First-principles data

- amorphous ternary oxide containing indium and zinc in a mole ratio of 1 to 2, Zn atom (bonded to 4 O; 3.51 Å from the defect) at an O vacancy (charge +2; the missing O was bonded to 1 In and 3 Zn; nearest metals Zn at 2.5 Å, In at 2.8 Å, Zn at 2.9 Å, Zn at 3.0 Å and Zn at 3.1 Å): r²SCAN (remark: such values missed their lab check; a learned potential made the glass) ⁶⁷Zn quadrupole coupling constant (C_Q) 10.7 MHz, EFG asymmetry parameter η 0.76
- amorphous ternary oxide containing gallium and zinc in a mole ratio of 1 to 2, Zn atom (bonded to 4 O; 3.39 Å from the defect) at interstitial H (charge -1; as H on metal; nearest metals Zn at 1.7 Å, Ga at 1.7 Å, Zn at 2.7 Å, Zn at 3.0 Å and Zn at 3.1 Å): HSE06 on r2SCAN geometries (remark: such values missed their lab check; a learned potential made the glass; usually not the lowest form at this charge) ⁶⁷Zn quadrupole coupling constant (C_Q) 23.8 MHz
- amorphous ternary oxide containing gallium and zinc in a mole ratio of 1 to 5, Zn atom (bonded to 4 O at 1.93 to 2.01 Å), defect-free, quenched sample 3: r2SCAN with semicore states (remark: such values missed their lab check; a learned potential made the glass) ⁶⁷Zn quadrupole coupling constant (C_Q) 15.9 MHz
- amorphous ternary oxide containing indium and zinc in a mole ratio of 1 to 5, Zn atom (bonded to 3 O; to 4 O without the defect; 1.76 Å from the defect) at an O vacancy (charge 0; the missing O was bonded to 4 Zn; nearest metals Zn at 1.6 Å, Zn at 1.7 Å, Zn at 1.8 Å, Zn at 2.0 Å and Zn at 3.4 Å): r²SCAN (remark: such values missed their lab check; a learned potential made the glass) ⁶⁷Zn quadrupole coupling constant (C_Q) -28.9 MHz, EFG asymmetry parameter η 0.69
- amorphous ternary oxide containing indium and zinc in a mole ratio of 1 to 3, Zn atom (neighbours O at 1.93, 1.98, 2.02 and 2.04 Å; nearest metal Zn at 2.91 Å; 2.23 Å from the defect) at interstitial H (charge +1; as a hydroxyl; nearest metals Zn at 2.2 Å, Zn at 2.5 Å, In at 2.7 Å, In at 2.8 Å and Zn at 2.8 Å): LAK on r2SCAN geometries (remark: such values missed their lab check; a learned potential made the glass) ⁶⁷Zn quadrupole coupling constant (C_Q) 16.7 MHz, EFG asymmetry parameter η 0.41